1. cubic C (space group Fd-3m), tungsten at a substitutional site (W_{C}), charge -1, spin 1/2, about D2d symmetry, nucleus: C with 4 C at 1.52 to 1.54 Å, 5.06 Å from the atom with the most spin, mean of 4 alike: HSE06 principal ¹³C hyperfine value (smallest in size) 3.21 MHz, principal ¹³C hyperfine value (middle in size) 3.22 MHz, principal ¹³C hyperfine value (largest in size) 3.66 MHz, core-polarization part of the isotropic ¹³C hyperfine coupling 0.05 MHz
2. 4H-SiC, silicon-on-carbon antisite neighboring a silicon-on-carbon antisite (Si_{C}–Si_{C}), 4H polytype, charge +1, spin 1/2, on the hexagonal site of C and the hexagonal site of C, about Cs symmetry, nucleus: C with 4 Si at 1.81 to 1.91 Å, 3.23 Å from the atom with the most spin: HSE06 principal ¹³C hyperfine value (smallest in size) -1.43 MHz, principal ¹³C hyperfine value (middle in size) -2.07 MHz, principal ¹³C hyperfine value (largest in size) 5.29 MHz, core-polarization part of the isotropic ¹³C hyperfine coupling -2.13 MHz
3. monoclinic ZrO2 (space group P21/c), C on O's site next to Mg on Zr's site, charge 0, spin 1, on the O site with 3 Zr at a mean 2.09 Å, about C1 symmetry, nucleus: C with 1 O at 1.32 Å, 3 Zr at 2.36 to 2.71 Å and 1 Mg at 2.40 Å, part of the defect and with the most spin: HSE06 principal ¹³C hyperfine value (smallest in size) -13.4 MHz, principal ¹³C hyperfine value (middle in size) 72.4 MHz, principal ¹³C hyperfine value (largest in size) 82.8 MHz, core-polarization part of the isotropic ¹³C hyperfine coupling -66.0 MHz
4. baddeleyite-type HfO2, carbon atom occupying an oxygen lattice site neighboring a niobium atom occupying a hafnium lattice site (C_{O}–Nb_{Hf}), charge -2, spin 1/2, on the O site with 4 Hf at a mean 2.20 Å, about C1 symmetry, nucleus: C with 1 Nb at 1.99 Å and 3 Hf at 2.15 to 2.20 Å, part of the defect, 1.99 Å from the atom with the most spin: HSE06 principal ¹³C hyperfine value (smallest in size) -7.59 MHz, principal ¹³C hyperfine value (middle in size) -12.6 MHz, principal ¹³C hyperfine value (largest in size) -19.1 MHz, core-polarization part of the isotropic ¹³C hyperfine coupling 1.85 MHz
5. bixbyite In2O3 (space group Ia-3), carbon atom occupying an oxygen lattice site neighboring a tin atom occupying an indium lattice site (C_{O}–Sn_{In}), charge 0, spin 1/2, on the In site with 6 O at a mean 2.18 Å, about C1 symmetry, nucleus: C with 1 Sn at 2.12 Å and 3 In at 2.15 to 2.40 Å, part of the defect and with the most spin: HSE06 principal ¹³C hyperfine value (smallest in size) -0.32 MHz, principal ¹³C hyperfine value (middle in size) 0.64 MHz, principal ¹³C hyperfine value (largest in size) 174 MHz, core-polarization part of the isotropic ¹³C hyperfine coupling -68.8 MHz